butanal adsorbed on bare θ-TaN(0001), ending in Ta, adsorbed as the whole molecule, 1.12 per square nanometre / rev-vdW-DF2 (remark: the surface is metastable, as it has a lower form) / shortest O-Ta bond length between adsorbate and surface 2.12 Å